## LaPd5Sn2 (I4/mmm)
LAK results
remark: doubtful: it includes the strain energy of another functional's geometry
ΔE_mix vs. Pm-3m Pd3Sn and Pm-3m La3Sn: -73.92 meV per atom